Computed values

According to LAK, A-type Y2O3 in P-3m1, No. 164 has a calculated bandgap energy of 4.77 eV. In experiments on Y2O3 (cubic, Ia-3), the band gap is 5.6 eV. At the DFT (PBE) level, beta-Ti (at 2 GPa) shows a lattice parameter along the a axis of 3.229 Å, a calculated density of 4.722 g/cm^3 and an average nearest-neighbor distance of 2.796 Å. In the lab, Ti (β, Im-3m) at ambient pressure shows a density of 4.32 g/cm³ (high-temperature phase, measurement temperature unclear). In the lab, Ti (β, bcc, Im-3m) at ambient pressure shows a = 3.307 Å (above 882 C). At the DFT (PBE) level, Co2 Fe2 Ni1 Pt1 in Amm2, No. 38 (+2% biaxial strain in the (001) plane, other dimensions held) shows a DOS near E_F (about ±0.4 eV) of 0.960 states/eV per atom, a spin polarization near E_F of -62.47 %, a maximum site-projected spin moment of 2.842 Bohr magnetons and a direction-averaged in-plane stress σ_ip (positive for tension) of 7.363 GPa. According to PBE+D3(BJ), S4 V1 Zr1 in P-6m2, No. 187 (remark: doubtful) has a DOS near E_F (about ±0.2 eV) of 0.316 states/eV per atom and a spin polarization near E_F of -51.09 %.